Simulation summary

GGA-PBEsol predicts that Si diffusion in the fcc Rh matrix, away from grain boundaries (remark: the same calculation in r2SCAN missed its lab check) has an energy of the substitutional Si above the most stable state of Si there of 0.00 eV and an energy of the pair of substitutional Si and a vacancy on Rh sites above the most stable state of Si there of 1.93 eV.
r²SCAN predicts that Si diffusing along the (11-21)[1-100] STGB of hcp Ru (remark: this method missed its lab check) has an energy of the substitutional Si above the most stable state of Si there of 0.00 eV and an energy of the pair of substitutional Si and a vacancy on Ru sites above the most stable state of Si there of 1.68 eV.